Rb2CuAgH4 (space group Fddd) was studied in r2SCAN meta-GGA, where its electron density-of-states effective mass equals 0.67 m_0, its effective density of states for electrons at T = 300 K equals 1.4e+19 per cm³, its energy of the next conduction band above the lowest one equals 0.94 eV, its effective hole mass equals 1.7 m_0, its hole DOS mass mdh equals 5.3 m_0 and its Nv at 300 K equals 3e+20 per cm³.

Within r2SCAN meta-GGA, tetragonal CoNi2Pt (space group #139) is found to have an unsigned on-site spin magnetic moment (Co, w/ SOC) of 2.04 μ_B, an unsigned on-site spin magnetic moment (Ni, w/ SOC) of 0.86 μ_B, an unsigned on-site spin magnetic moment (Pt, w/ SOC) of 0.40 μ_B and a total spin moment M_spin with spin–orbit coupling (SOC) of 3.89 μB per formula unit.

Within r2SCAN+U, quadruple perovskite NaMn7O12 (space group #204) is found to have a mean atomic volume of 10 Å3/atom.

Ir-193 Mossbauer data on monoclinic Y2Ir3Al9 (space group #15) was studied in r2SCAN meta-GGA, where its mean IS (vs. metallic Ir) equals 0.40 mm/s.

Within r2SCAN+rVV10, monoclinic CsAlS3 (space group #9) is found to have a mean atomic volume of 29 Å3/atom.

Within r2SCAN meta-GGA, monoclinic Sr3UO6 (space group #14) is found to have an electron density-of-states effective mass of 33 m_0, an effective density of states for electrons at T = 300 K of 4.8e+21 per cm³, an energy of the next conduction band above the lowest one of 0.00 eV, an effective hole mass of 2.9 m_0, a hole DOS mass mdh of 3.0 m_0 and a Nv at 300 K of 1.3e+20 per cm³.

hexagonal ZrPd3 (space group #194) was studied in r2SCAN meta-GGA, where its Pd quadrupolar coupling constant CQ (absolute value) equals 147 MHz and its highest-frequency Pd NQR line equals 44.1 MHz.

Within r2SCAN+rVV10, orthorhombic CsDyZnS3 (space group #63) is found to have an effective mass of electrons along the crystallographic a axis of 0.29 m_0, a c-axis electron effective mass of 1.4 m_0 and an effective mass of electrons along the crystallographic b axis of 1.8 m_0.